| compound | symmetry | case | theory | remark | result |
|---|---|---|---|---|---|
| GaIn<sub>5</sub>P<sub>6</sub> | Pm, #6 | - | DFT-LDA | - | average nearest-neighbor distance around P (CN = 4) 2.496 angstrom |
| (10-10)-oriented InN<sub>2</sub>Sc surface | R-3m, #166 | slab thickness = 3.8 Å | DFT (PBEsol) | - | average nearest-neighbour interatomic distance 2.123 angstrom; film thickness (nucleus to nucleus) 2.384 angstrom; separation of the closest pair of atoms 2.052 angstrom |
| (11-20)-oriented hexagonal manganese telluride surface | - | slab thickness = 6.3 Å | DFT (PBE) | not the ground state | magnetic moment 2.07 μB/atom |
| perovskite cesium cadmium fluoride | - | O<sub>F</sub>, dopant: O, 8.33% | HSEsol | - | calculated HOMO-LUMO gap 2.324 eV; total spin magnetic moment of the cell 1 μB; maximum spin magnetic moment on a single atom 0.767 μB |
| Al<sub>4</sub>InSb<sub>5</sub> | R3m, #160 | - | DFT-LDA | doubtful: it includes the strain energy of another functional's geometry | E<sub>f</sub> -0.17 eV/atom |
| HfN<sub>2</sub>Zr | Pmmn, #59 | - | DFT (PBEsol) | - | electronic density of states near the Fermi level (within about 0.2 eV) 0.259 states/eV per atom; arithmetic mean of the Voigt and Reuss shear moduli 166.3 GPa; E<sub>Hill</sub> 414.9 GPa; ν<sub>H</sub> 0.247; longitudinal sound velocity v<sub>l</sub> (polycrystalline) 6.812 km/s; transverse sound velocity v<sub>t</sub> of the polycrystalline aggregate 3.948 km/s |
| BiSbTe<sub>3</sub> | R3m, #160 | 2D form, 3-layer | HSE06 hybrid DFT | - | calculated E<sub>g</sub> (direct) 0.551 eV |
| BST50 | I4mm, #107 | - | DFT (PBE) | - | cell volume per atom 12.8 A^3/atom |
| CdSe<sub>2</sub>Te<sub>2</sub>Zn<sub>3</sub> | Fmm2, #42 | - | DFT (PBE) | - | average nearest-neighbor distance around Zn (CN = 4) 2.591 angstrom |
| PbCdSSe | P3m1 | (11-20) surface, 4.1 Å film | r2SCAN meta-GGA | - | surface energy per unit area 0.32 J/m² |
| MoSeTe | R3m, #160 | 2D form, 2-layer | PBE+rVV10L | doubtful | E<sub>vac</sub> − E<sub>CBM</sub> 4.63 eV |
| TaSSe | R3m | sheet, 3 layers | PBE+D3(BJ) | - | average nearest-neighbour interatomic distance 2.512 angstrom; geometric thickness (center to center of the outermost atoms) 15.54 angstrom; average interlayer spacing 6.144 angstrom |